Simulation summary

Within SCAN+rVV10, orthorhombic Ba4ZrSnO8 [Cmmm] (remark: doubtful: it includes the strain energy of another functional's geometry) is found to have a ΔH_mix relative to Ba2ZrO4 (I4/mmm) and Ba2SnO4 (I4/mmm) of -8.242 meV/atom.